We ran AM05 on the (112̄0) facet of rhombohedral GaInO₄Zn (R3m, rhombohedral) (5.0 Å thick film) (remark: doubtful: it includes the strain energy of another functional's geometry) and found that its specific surface energy is 1.23 J m⁻². We ran DFT-r2SCAN on neutral interstitial Li in orthorhombic CrNa₂O₄ (Cmcm, orthorhombic) (calculated in a cell of 28 atoms) (remark: doubtful) and found that its maximum host-atom displacement is 0.663 Å. We ran optB88-vdW on orthorhombic SiSn (Cmc2₁, orthorhombic) and found that its ΔE_mix vs. P63/mmc Si and P63/mmc Sn is 165.1 meV per atom. When AlIn3As2Sb2 (Fmm2) is calculated with r²SCAN+D3(BJ) (remark: doubtful: the gap is so narrow that the bands may be inverted), the electron band mass is 0.03 m₀. When monoclinic Se₁₀Sn₃Ti₂ (C2/m, monoclinic) is calculated with r²SCAN+D3(BJ), the calculated VBM–CBM gap is 0.00 eV. When monoclinic Ba₂BiSb₂ (C2/m, monoclinic) is calculated with optB88-vdW, the density of electronic states g(E) within roughly 0.4 eV on either side of the Fermi level is 0.421 states/eV per atom. We ran DFT-PBEsol on a substitutional Zn impurity at the In site (site 4 of 4) in rhombohedral AlAs₂In₄P₃ (R3m, rhombohedral) (Zn doping level: 6.25%) and found that its calculated maximum gap around the Fermi energy is 0.354 eV and its calculated E_LUMO − E_HOMO is 0.000 eV. When the (0001) facet of rhombohedral GaInO₃ (R3̄, rhombohedral) (4.8 Å thick film) is calculated with DFT-PBE, the E_vac − E_CBM is 4.04 eV. When the (110) surface of CdCu2 (I4/mmm) (8.7 Å film) is calculated with DFT-PBE, the E_vac − E_F is 4.51 eV. We ran PBE+SOC on the (110) facet of rock-salt InP (5.9 Å thick film) and found that its density of electronic states g(E) within roughly 0.2 eV on either side of the Fermi level is 0.682 states/eV per atom. When the (111) surface of Rh (Fm-3m) (10.9 Å film) is calculated with DFT-PBEsol, the mean distance to the closest neighbouring atom is 2.649 Å, the extent of the slab's atomic coordinates along the surface normal is 8.650 Å and the minimum atomic pair distance r_min is 2.643 Å. When a neutral S-site vacancy (next to 3 Nb) in hexagonal NbS₄W (P6̄m2, hexagonal) (calculated in a cell of 24 atoms) is calculated with vdW-DF-cx, the density of electronic states g(E) within roughly 0.4 eV on either side of the Fermi level is 0.289 states/eV per atom. We ran DFT-r2SCAN on a substitutional As impurity at the S site in rhombohedral KS₂Y (R3̄m, rhombohedral) (As doping level: 12.5%) and found that its net magnetic moment of the simulation cell (spin only) is 0.999 Bohr magnetons and its maximum spin magnetic moment on a single atom is 0.323 Bohr magnetons. We ran DFT-PBEsol on orthorhombic MnP₂V (Pmn2₁, orthorhombic) and found that its atomic volume is 12.0 Å³ per atom. We ran DFT (LDA) on monoclinic Ge₄SSe₂Te (Pm, monoclinic) and found that its calculated VBM–CBM gap is 0.69 eV. When orthorhombic O₂Pt₃S₄Zn (Amm2, orthorhombic) is calculated with WC, the density of electronic states g(E) within roughly 0.4 eV on either side of the Fermi level is 0.182 states/eV per atom.